| formula | symmetry | system | method | remark | result |
|---|---|---|---|---|---|
| Si-centred dangling bond with mixed Si₂Ge back-bonding near SiO2 on Si-strained Si0.75Ge0.25(110) | - | 0.8 Å into the Si0.75Ge0.25 from interface 2, total charge +1, reaction: Si-H + H on an anion → bare Si + H2 | HSE06 | one path at one site in one model; the H2 is bound to the site; this method missed its lab check | energy of the transition state relative to the neutral dangling bond alone, H2 in the gas and a hole at the valence edge of Si0.75Ge0.25 0.32 eV; energy of the final state relative to the neutral dangling bond alone, H2 in the gas and a hole at the valence edge of Si0.75Ge0.25 0.12 eV |
| CH3OH adsorbed on Mo(321) with an F precoverage of 10.8 nm⁻² | - | surface cell area 1.11 nm² | rev-vdW-DF2 | - | net Bader charge on the adsorbate 0.11 e; work function change on adsorption -0.74 eV; highest harmonic wavenumber of the adsorbate 3103 cm-1 |
| the aqueous cleavage of the Ti-O bond of Ti(OH)3-OTi(OH)3 (a cluster model of TiO2) by OH⁻ | - | 4 further explicit waters, etchant at 1 mol/L, hydrolysis | ωB97M-V/SMD//B3LYP-D4 | this method missed its lab check; includes the metal's uptake of water; the metal may hold too few waters; forms with a further bridge, which can be much lower, were left out | electronic energy of the reactant complex relative to the separated reactants -138.5 kJ/mol; electronic energy of the transition state relative to the separated reactants (Ti-O breaks) -95.5 kJ/mol; electronic energy of the product complex relative to the separated reactants -109.3 kJ/mol |
| α-aluminium oxide | - | Ta interstitial, charge -1, spin 1, about C1 symmetry, nucleus: O with 4 Al at 1.78 to 1.90 Å, part of the defect, 2.94 Å from the atom with the most spin | DD-PBE0 on HSE06 geometries | this charge is never the stable one; the ground state is unsure | isotropic ¹⁷O hyperfine coupling a -11.5 MHz; axial ¹⁷O hyperfine coupling b (A∥ = a + 2b) -2.73 MHz; quadrupole coupling eQVzz/h of ¹⁷O -2.12 MHz; net spin on the atom (in its Voronoi cell) 0.047 electrons |
| monoclinic zirconium oxide | #14 | Se replacing O, on O bonded to 3 Zr at 2.09 Å on average, magnetization 1 μB per cell at charge +1 and 0 μB per cell at charge 0 | DD-r2SCAN | it has rearranged away from the named sites; one charge is never the lowest (negative U); from an extrapolated curve; such barriers missed their lab check, and real ones can be far lower | classical capture barrier from the configuration-coordinate curves (electron capture at charge +1) 1.04 eV |
| OsAl | #221 | Pt replacing Al, rich limits from the elemental reference phases or the onset of spontaneous vacancy formation, neglecting secondary compound phases | r2SCAN | not checked against measurements | solution energy (Os-rich, Pt from bulk Pt) 0.98 eV; solution energy (Al-rich, Pt from bulk Pt) 1.86 eV |
| a-SiO2 with 4.1 F atoms/nm² | - | etch step (*O)SiF3 + HF(g) + NH3(g) → *OH + NH3(g) + SiF4(g) (HF breaking the last Si-O back bond, with NH3 as the proton's relay; once the site has reacted with 2 HF), initial d(Si-F) = 1.56, 1.57, 1.57 Å and d(Si-O) = 1.60 Å at the reacting Si, 1.60 Å bond broken, cell area 1.45 nm² | r2SCAN+rVV10 | one patch of a glass that a learned potential made; one site of one small amorphous model; the saddle covers only a later part of the step; the surface is metastable, as it has a lower form; charges from the smooth valence density | Bader charge of the reacting O atom at the transition state -1.50 e; Bader charge of the reacting Si atom at the transition state 3.29 e; Bader charge of the reacting F atom at the transition state -0.83 e; Bader charge of the reacting N atom at the transition state -1.28 e |
| wurtzite AlN | P63mc | B on Al's site next to Li on Al's site, charge -1, spin 1/2, about C1 symmetry, nucleus: Al with 4 N at 1.86 to 1.96 Å, 1.96 Å from the atom with the most spin | DD-PBE0 on HSE06 geometries | - | quadrupole coupling eQVzz/h of ²⁷Al 6.94 MHz; net spin on the atom (in its Voronoi cell) 0.001 electrons |
| amorphous In-Zn oxide (In:Zn = 5:1) | - | In atom (bonded to 6 O; 2.62 Å from the defect) at interstitial H (charge +1; as a hydroxyl; nearest metals In at 2.6 Å, In at 2.6 Å, In at 2.6 Å, In at 2.8 Å and Zn at 2.8 Å) | r2SCAN | not checked against measurements; a learned potential made the glass; includes a lasting rearrangement of the glass; without the cell's charged background, about 0.2 eV higher per unit of positive charge; with the core hole its sign may differ | initial-state In 1s binding-energy shift (relative to its element's mean in the defect-free film) 0.04 eV; initial-state In 1s binding-energy shift (relative to the same atom without the defect) -0.12 eV |
| gaseous SiCpMe2 | - | name: (cyclopentadienyl)dimethylsilicon | binary-encounter-Bethe (BEB) theory on Hartree-Fock orbitals with an ωB97M-V threshold | this method missed its lab check | peak total electron-impact ionization cross section 20.3 Å² |
| SiH4* → SiH3* + H* step on rhodium(111) carrying 2.5 preadsorbed N,N'-dimethylacetamidinate (Me-amd) ligands per nm² | - | 1.57 nm² cell, Me-amd: N,N'-dimethylacetamidinate | rev-vdW-DF2 | not checked against measurements; it may split as it lands; a bond is so stretched that an adsorbate may be little more than its pieces | reaction energy (each species adsorbed separately) -2.66 eV |
| polar orthorhombic (Pca21) HfO2 with In on 6.25% of the cation sites and compensating vacancies on 1.56% of the O sites | - | (111) film at -2% biaxial strain, one quasi-random Hf30In2O63 cell, lowest unconstrained path found for polarization reversal in 32 formula units | PBEsol | not checked against measurements | switching barrier 29.8 meV per formula unit |
| ZnInGaO4 (IGZO) | #160 | As interstitial, orientationally averaged, ordered configuration, +3 charge state, without scattering by free carriers | PBEsol (partly with r2SCAN force constants) + T-matrix and Boltzmann transport | the same calculation in r2SCAN missed its lab check on dopants that give free carriers; the defect's scattering is probably a little low; the real, disordered material conducts heat much less well; rough, as an atom is too loosely held to be harmonic | threshold defect concentration (lowering the lattice thermal conductivity at 300 K by 10%) 6.3e+18 cm⁻³; threshold defect concentration (lowering the lattice thermal conductivity at 300 K by 50%) 1.2e+20 cm⁻³ |
| N vacancy with added H near the interface of Si3N4 on the polar faces of GaN | - | amorphous Si3N4 on GaN(0001) (Ga face), interface no. 1, 1.2 Å from the interface into the Si3N4 | HISS | one site in one model; a metastable level in HSE06; the same calculation in HSE06 missed its lab check | transition level above valence band of GaN (+1/0) 2.29 eV |
| clean Cu(111) | - | surface Cu atom (bonded to 9 Cu, and to C of the adsorbate; 0.2 Å above the adsorbate-free surface's top heavy atom; one of 4 alike) beside intact adsorbed Co2(CO)8, areal coverage of 1.14 per square nanometer | PBEsol ΔSCF on r2SCAN+rVV10 geometries | its lab check passed, but had no case like this; at best metastable, as a reacted form is lower | core-level Cu 2p3/2 binding energy (from the Fermi level, calibrated to one measured line) 933.17 eV; core-level Cu 2p3/2 binding-energy shift (relative to the substrate's own line) 0.35 eV |
| the aqueous cleavage of the Si-N bond of Si(OSiH3)2(NH2)-NHSiH3 (a cluster model of silicon oxynitride) by HF with HCl | - | 3 further explicit waters, etchant at 1 mol/L, its parts already together, associative path | LC-ωPBE-D3(BJ)/SMD//B3LYP-D4 | this method missed its lab check; probably overstates the barrier, as another protonated group would leave first; another path, with a much lower barrier, may be taken instead; ωB97M-V's Si-N barriers are far below those from measured etch rates | Gibbs energy barrier at 25 °C (largest rise from the reactants or any minimum reached first) 38.5 kJ/mol; log10 of the Eyring rate per bond in s⁻¹ (25 °C, 1 mol/L of preassociated etchant) 6.0 |
| beta-trisilicon tetranitride | #176 | Si-Ti pair (Si_N–Ti_Si), charge +3, spin 1, on the N site with 3 Si at a mean 1.74 Å, about Cs symmetry, nucleus: Si with 4 N at 1.72 to 1.80 Å, 3.67 Å from the atom with the most spin, mean of 2 alike | DD-PBE0 on HSE06 geometries | - | net spin on the atom (in its Voronoi cell) 0.001 electrons |
| aqueous SiH2(GeH3)-GeH3 + OH⁻ reaction (Si–Ge cleavage, SiGe cluster model) | - | 6 additional explicit water molecules, 1 M etchant, associative mechanism | ωB97M-V/SMD//B3LYP-D4 | this method missed its lab check; ωB97M-V's barriers for Ge and SiGe are far above those from measured etch rates | gas-phase electronic part of the Gibbs energy barrier at 25 °C -56.3 kJ/mol; continuum solvation part of the Gibbs energy barrier at 25 °C 51.3 kJ/mol; zero-point part of the Gibbs energy barrier at 25 °C 8.9 kJ/mol; thermal enthalpy part of the Gibbs energy barrier at 25 °C 2.3 kJ/mol; entropic (-TΔS) part of the Gibbs energy barrier at 25 °C 48.4 kJ/mol |
| tetragonal strontium titanium oxide | #140 | Pt replacing Ti, charge +1, spin 1/2, about C1 symmetry, nucleus: O with 1 Pt at 1.94 Å, 1 Ti at 2.04 Å and 3 Sr at 2.66 to 2.78 Å, 1.94 Å from the atom with the most spin | DD-PBE0 on HSE06 geometries | some of the distortion may be the host's own | isotropic ¹⁷O hyperfine coupling a -6.92 MHz; axial ¹⁷O hyperfine coupling b (A∥ = a + 2b) -19.2 MHz; quadrupole coupling eQVzz/h of ¹⁷O -6.68 MHz; net spin on the atom (in its Voronoi cell) 0.118 electrons |
| Au (gold) | #225 | self-supporting film (orientation (111), thickness 0.71 nm), 3 layers of atoms, upper face decorated with ordered oxygen adatoms (6.8 nm⁻²), J ∥ [10-1], T = 300 K | r2SCAN | not checked against measurements; partly reconstructed from the ideal cut; the adsorbed layer is unstable against desorbing as molecules | ballistic conductance per width 4.53 G₀/nm; ballistic conductance per cross-sectional area 0.491 ×10¹⁵ S/m²; ratio to the bulk's ballistic conductance per area 0.544; ratio to the bulk's conductivity (at the same constant relaxation time) 0.408; ratio to the clean film's ballistic conductance (along the same crystal direction) 0.508 |
| bond scission in Ta(CH3O)4N* to give Ta(CH3O)3N* and CH3O* on the N-terminated ε-TaN(10-11) slab | - | - | rev-vdW-DF2 | this method missed its lab check | activation barrier from the adsorbed reactant 0.30 eV |
| HF2⁻-induced Si–Si cleavage of SiF3-SiH2SiH3 in water (cluster model for Si) | - | microsolvated by 3 extra waters, 1 mol/L etchant, associative route, not the most favorable path found | r2SCAN-D4/SMD//B3LYP-D4 | this method missed its lab check; rough, as a constrained structure stands in for a saddle | Gibbs energy barrier at 25 °C (largest rise from the reactants or any minimum reached first) 49.5 kJ/mol |
| In-Ga-Zn oxide (amorphous, 3:1:1 metal atomic ratio) | - | O atom (neighbours In at 2.07 Å (which has 4 O), Zn at 2.08 Å (4 O), In at 2.16 Å (6 O), In at 2.21 Å (6 O)), quenched structure 7, no defects, broadening of 1 eV, energy axis shifted so the ZnO peak matches experiment | LAK with a full core hole on r2SCAN geometries | not checked against measurements; a learned potential made the glass | peak cross-section of the O K-edge absorption (1st of 2 peaks) 1.05 Mb; peak cross-section of the O K-edge absorption (2nd of 2 peaks) 0.64 Mb |
| elemental silicon-I | - | Ga-Cr pair (Ga_Si–Cr_i), charge +1, spin 2, about Cs symmetry, nucleus: Cr with 1 Ga at 2.46 Å and 9 Si at 2.52 to 2.82 Å, part of the defect and with the most spin | DD-PBE0 on HSE06 geometries | - | net spin on the atom (in its Voronoi cell) 3.423 electrons |
| normal Si-O bond at the orthorhombic Hf0.5Zr0.5O2(100)/amorphous SiO2 interface | - | 0.1 Å into the amorphous SiO2 from interface 2, total charge 0, reaction: among the atoms of Si-O + H2, a step that breaks Si-O and H-H and forms Zr-O, Si-H and O-H | RPBE | one path at one site in one model; a more direct path may be much lower; not checked against measurements | forward barrier 2.85 eV; reverse barrier 0.82 eV |
| (C_O + H) near the a-SiO2/a-InGaZnO4 interface (model 2) | - | 3.4 Å into the a-InGaZnO4 from interface 2 | HSE06 | one site in one model; this method missed its lab check | isotropic C-13 hyperfine coupling of the atom with the most spin (charge state 0) 71.0 MHz |
| a-In-Ga-O (cation ratio In:Ga = 1:5) | - | O atom (neighbours Ga at 1.89 Å (which has 4 O), Ga at 1.95 Å (5 O), Ga at 2.13 Å (5 O), In at 2.64 Å (6 O); 1.8 Å from the defect) at an O vacancy (charge +2; the missing O was bonded to 3 Ga; nearest metals Ga at 1.9 Å, Ga at 1.9 Å, Ga at 2.0 Å, Ga at 3.5 Å and Ga at 3.6 Å), broadened by 1 eV, energy scale aligned to the experimental peak of ZnO | r2SCAN with half a core hole | such values missed their lab check; a learned potential made the glass | onset of the O K-edge absorption (where the cross-section reaches 0.25 Mb) 532.50 eV; centroid of the O K-edge absorption (over 528 to 548 eV) 538.61 eV; peak energy of the O K-edge absorption (1st of 3 peaks) 534.6 eV; peak energy of the O K-edge absorption (2nd of 3 peaks) 538.7 eV; peak energy of the O K-edge absorption (3rd of 3 peaks) 541.4 eV |
| a-In-Zn-O (cation ratio In:Zn = 1:1) | - | O atom (neighbours Zn at 1.92 Å (which has 4 O), In at 2.09 Å (6 O), In at 2.13 Å (5 O)), quenched structure 7, no defects, broadening of 1 eV, energy axis shifted so the ZnO peak matches experiment | LAK with a full core hole on r2SCAN geometries | not checked against measurements; a learned potential made the glass | peak cross-section of the O K-edge absorption (1st of 3 peaks) 0.96 Mb; peak cross-section of the O K-edge absorption (2nd of 3 peaks) 0.68 Mb; peak cross-section of the O K-edge absorption (3rd of 3 peaks) 0.48 Mb |
| one HF molecule on free-standing graphene with a trivacancy | - | - | rev-vdW-DF2 on r2SCAN+rVV10 geometries | r2SCAN+rVV10 missed its lab check on the few such cases measured; the molecule can also react with the sheet | adsorption energy (in its physisorption well, negative if bound) -0.202 eV |
| indium-doped rocksalt ZnO, dopant site fraction 8.33%, compensating cation-vacancy site fraction 4.17% | - | fully relaxed, single Zn42In4O48 SQS | LDA | the same calculation in r2SCAN+rVV10 missed its lab check | energy relative to the wurtzite phase 132.1 meV per formula unit |
| BN (boron nitride) | #216 | Mg-H pair (Mg_B–H_i), charge -1, spin 1/2, about C3v symmetry, nucleus: B with 4 N at 1.51 to 1.61 Å and 1 H at 1.61 Å, 1.61 Å from the atom with the most spin, mean of 3 alike | HSE06 | this charge is never the stable one | quadrupole coupling eQVzz/h of ¹¹B -0.68 MHz; field-gradient asymmetry η 0.73; net spin on the atom (in its Voronoi cell) 0.002 electrons; net p spin on the atom (in its PAW sphere) -0.007 electrons |
| amorphous Ga2O3 (a-Ga2O3) | - | H atom (neighbours Ga at 1.64 Å (which has 4 O), Ga at 2.13 Å (4 O); nearest O at 2.48 and 2.55 Å) at an O vacancy holding one H (charge -1; as H on metal; the missing O was bonded to 3 Ga; nearest metals Ga at 2.0 Å, Ga at 2.0 Å, Ga at 2.6 Å, Ga at 2.7 Å and Ga at 3.0 Å) | LAK on r2SCAN geometries | such values missed their lab check, which had only other elements; a learned potential made the glass; metals trap two of the electrons | quadrupole coupling C_Q of ²H 0.068 MHz; field-gradient asymmetry η 0.05 |